| formula | system | functional | remark | log10 of the pre-exponential factor for the reaction from the adsorbed state in s⁻¹ at 250 °C | decadic logarithm of the rate coefficient in s⁻¹ for reaction out of the adsorbed state at 250 °C |
|---|---|---|---|---|---|
| clean (110) surface of tungsten | reaction W-[C2H6Si]* + HfCl4 → W-HfCl3* + [C2H6Si]Cl* at a full inhibitor layer of dichlorodimethylsilane (bound by SiMe2Cl2 → SiC2H6* + 2 Cl*; 2.0 per nm²), 10 Pa gas pressure, 1.48 nm² cell | transition-state theory on r2SCAN+rVV10 | not checked against measurements; from a constrained structure, not a true saddle; with estimated vibrations | 13.1 | -10.6 |
| amorphous Si3N4 with 4.3 NH2 and 4.3 NH per nm² | reaction N-[C3H7Cl2Si]* + HfCp(NMe2)3 → N-Hf(C5H5)(NMe2)2* + [C3H7Cl2Si]NMe2 (HfCp(NMe2)3 = (cyclopentadienyl)tris(dimethylamido)hafnium) at a full inhibitor layer of trichloro(propyl)silane (bound by Si(nPr)Cl3 + H* → SiC3H7Cl2* + HCl; 2.6 per nm²), less one molecule per cell,, 1.16 nm² cell, gas at 10 Pa | transition-state theory on r2SCAN+rVV10 | not checked against measurements; from a constrained structure, not a true saddle; its edge-sharing tetrahedra may be unusually reactive; one patch of a glass that a learned potential made; the slab has a lower form; with estimated vibrations | 8.4 | -28.4 |
| amorphous Si2N2O with 1.7 NH2, 3.4 OH and 3.4 NH per nm² | reaction N-H* + Ru(tmm)(CO)3 → N-Ru(CO)3(tmm·H)* (Ru(tmm)(CO)3 = tricarbonyl(trimethylenemethane)ruthenium), 1.18 nm² cell, gas at 10 Pa | transition-state theory on r2SCAN+rVV10 | this method missed its lab check on sticking probabilities; a lower path may exist; its edge-sharing tetrahedra may be unusually reactive; one patch of a glass that a learned potential made; the slab has a lower form; with estimated vibrations | 12.5 | -0.7 |
| methylated amorphous SiO2 (a model of SiOCH), with 2.8 Si-CH3 and 1.4 OH per nm² | reaction [CHO2]* + Ru(tmm)(CO)3 → [CHO2]Ru(tmm)(CO)2* + CO (Ru(tmm)(CO)3 = tricarbonyl(trimethylenemethane)ruthenium) at a full inhibitor layer of HCOOH (bound by HCOOH + OH* → CHO2* + H2O; 1.4 per nm²), less one molecule per cell,, 1.45 nm² cell, gas at 10 Pa | transition-state theory on r2SCAN+rVV10 | not checked against measurements; from a constrained structure, not a true saddle; one patch of a glass that a learned potential made; the slab may have a lower form; with estimated vibrations | 13.1 | -5.6 |